DFT results

[rev-vdW-DF2] CHCHC(ads) → CHC(ads) + CH(ads) on Ir(100) (remark: not checked against measurements): ΔE_r (each adsorbed species calculated separately) = -0.79 eV